Computed values

* InP (space group F-43m) doped with S to 1.2×10²¹ cm⁻³ (6.25% substitution of P), neutral dopant repeated periodically, cell clamped at the dopant-free r2SCAN+rVV10 lattice, SO coupling ignored: TASK on r2SCAN geometries (remark: not checked against measurements) penetration of the Fermi level into the rigid conduction band of the undoped host filled with as many electrons 0.859 eV, density of states at EF with the host bands unperturbed and EF shifted to give the same electron concentration 6e+21 per eV per cm³
* InAs (space group F-43m) doped with Sn to 1.1×10²¹ cm⁻³ (6.25% substitution of In), neutral dopant repeated periodically, cell clamped at the dopant-free r2SCAN+rVV10 lattice, SO coupling ignored: TASK on r2SCAN geometries (remark: not checked against measurements) penetration of the Fermi level into the rigid conduction band of the undoped host filled with as many electrons 1.391 eV, density of states at EF with the host bands unperturbed and EF shifted to give the same electron concentration 5.5e+21 per eV per cm³
* SnO2 (P42/mnm) heavily doped with F to 1.1×10²¹ cm⁻³ (2.08% substitution of O), regularly spaced neutral dopants, constrained to the pristine r2SCAN cell, no SO coupling: DFT-r2SCAN (remark: not checked against measurements) electron Fermi energy referenced to the conduction band edge 1.274 eV
* β-Ga2O3 (C2/m) with Hf on 8.33% of the Ga sites (3.2×10²¹ cm⁻³), periodic array of neutral dopants, site beside 6 O, at the undoped r2SCAN lattice, no spin-orbit coupling: DFT-r2SCAN (remark: not checked against measurements) electron Fermi energy referenced to the conduction band edge 1.759 eV
* InGaZnO4 in the R3m structure with 11.1% Ti occupancy of the Ga positions (dopant density 1.4×10²¹ cm⁻³), crystal with separate Ga and Zn layers, neutral dopants in a periodic supercell, undoped r2SCAN lattice parameters, without SOC: DFT-r2SCAN (remark: not checked against measurements) penetration of the Fermi level into the rigid conduction band of the undoped host filled with as many electrons 1.338 eV, density of states at EF with the host bands unperturbed and EF shifted to give the same electron concentration 2.1e+21 per eV per cm³
* InGaZnO4 (R3m) doped with tin to 7.7×10²⁰ atoms/cm³ (6.25% of the indium sites), crystal with separate Ga and Zn layers, neutral dopants in a periodic supercell, undoped r2SCAN lattice parameters, without SOC: LAK on r2SCAN geometries (remark: not checked against measurements) electron Fermi energy referenced to the conduction band edge 0.963 eV
* P6₃mc phase of GaN with 2.08% of its nitrogen atoms replaced by oxygen (9.2×10²⁰ cm⁻³), regularly spaced neutral dopants, constrained to the pristine r2SCAN cell, no SO coupling: DFT-r2SCAN (remark: not checked against measurements) EF − EC (undoped host with the same number of electrons in jellium) 1.177 eV
* cubic SiC (3C, F-43m) with 3.7% of the carbon atoms replaced by nitrogen (1.8×10²¹ cm⁻³), regularly spaced neutral dopants, constrained to the pristine r2SCAN cell, no SO coupling: HSE06 on r2SCAN geometries (remark: not checked against measurements) penetration of the Fermi level into the rigid conduction band of the undoped host filled with as many electrons 0.728 eV, density of states at EF with the host bands unperturbed and EF shifted to give the same electron concentration 4.2e+21 per eV per cm³
* InGaZnO4 (R3m) with Lu on 6.25% of the Zn sites (7.7×10²⁰ cm⁻³), crystal with Ga and Zn in separate layers, periodic array of neutral dopants, at the undoped r2SCAN lattice, no spin-orbit coupling: DFT-r2SCAN (remark: not checked against measurements) penetration of the Fermi level into the rigid conduction band of the undoped host filled with as many electrons 1.000 eV, density of states at EF with the host bands unperturbed and EF shifted to give the same electron concentration 1.5e+21 per eV per cm³
* InGaZnO4 (R3m) doped with silicon to 7.7×10²⁰ atoms/cm³ (6.25% of the gallium sites), crystal with separate Ga and Zn layers, neutral dopants in a periodic supercell, undoped r2SCAN lattice parameters, without SOC: TASK on r2SCAN geometries (remark: not checked against measurements) penetration of the Fermi level into the rigid conduction band of the undoped host filled with as many electrons 0.918 eV, density of states at EF with the host bands unperturbed and EF shifted to give the same electron concentration 1.5e+21 per eV per cm³
* O-site-doped In2O3 (Ia-3) with [H]/([H] + [O]) = 2.08% (9.5×10²⁰ cm⁻³), regularly spaced neutral dopants, constrained to the pristine r2SCAN cell, no SO coupling: HSE06 on r2SCAN geometries (remark: not checked against measurements) penetration of the Fermi level into the rigid conduction band of the undoped host filled with as many electrons 1.201 eV, density of states at EF with the host bands unperturbed and EF shifted to give the same electron concentration 1.5e+21 per eV per cm³
* InGaZnO4 (R3m) with Ta on 25% of the Ga sites (3.1×10²¹ cm⁻³), crystal with Ga and Zn in separate layers, periodic array of neutral dopants, at the undoped r2SCAN lattice, no spin-orbit coupling: HSE06 on r2SCAN geometries (remark: not checked against measurements; dopant states pin the Fermi level, so the carrier count is an estimate) electron Fermi energy referenced to the conduction band edge 2.306 eV